Computed values

crystal & theory & E$_{c}$(InP$_{0.875}$Sb$_{0.125}$) - E$_{c}$(Al$_{0.4375}$Ga$_{0.5625}$As$_{0.25}$Sb$_{0.75}$) [eV] & E$_{v}$(Al$_{0.4375}$Ga$_{0.5625}$As$_{0.25}$Sb$_{0.75}$) - E$_{v}$(InP$_{0.875}$Sb$_{0.125}$) [eV] & theoretical band gap E$_{g}$ of Al$_{0.4375}$Ga$_{0.5625}$As$_{0.25}$Sb$_{0.75}$ [eV] & theoretical band gap E$_{g}$ of InP$_{0.875}$Sb$_{0.125}$ [eV] \\
\hline
Al$_{0.4375}$Ga$_{0.5625}$As$_{0.25}$Sb$_{0.75}$/InP$_{1-x}$Sb$_{x}$ (x = 0.125), strained to InP (001) & HSE06+SOC & -0.803 & 0.573 & 1.155 & 0.925 \\